Computed values

## MgTiAg4 (space group Cmmm), -1.5% uniaxial strain along [100]
HSE results
volume: 17.1 Å³ per atom

## GaAlNSb (space group Cm), Cm atomic arrangement with 58% mixed pairs
GGA-PBEsol results
volume: 18.1 Å³ per atom

## CuPN2 (space group I-42d), +1.2% biaxial strain in the (001) plane
GGA-PBEsol results
volume: 9.7 Å³ per atom

## zirconium nickel gallium nitride Zr4NiGaN2 (space group P-6m2), (0001) biaxial strain, ε = +1.5%
MACE-MPA-0 (machine-learned potential) results
volume: 15.7 Å³ per atom

## titanium platinum selenide TiPtSe4 (space group P2/m)
r2SCAN+D3(BJ) results
volume: 21.9 Å³ per atom

## Sn4SiCGe4 (space group P1), P = 1 GPa
r²SCAN results
volume: 23.6 Å³ per atom

## cesium rubidium ruthenium fluoride Cs2RbRuF6 (space group I4/m)
GGA-PBEsol results
volume: 19.6 Å³ per atom

## IrCuAl2 (space group Cmme)
HSE results
volume: 13.3 Å³ per atom

## intermetallic Pt5Cu (space group P4/mmm)
LDA results
volume: 14.2 Å³ per atom

## lanthanum cerium iron germanide LaCe2Fe3Ge9 (space group Fmm2), (001) biaxial strain, ε = +0.5%
GGA-PBEsol results
volume: 17.9 Å³ per atom

## LaYO3 (space group R-3), +0.75% biaxial strain in the (11-20) plane
r²SCAN results
volume: 16.2 Å³ per atom

## LaAuOS (space group Cmme)
SevenNet-0 (machine-learned potential) results
volume: 19.6 Å³ per atom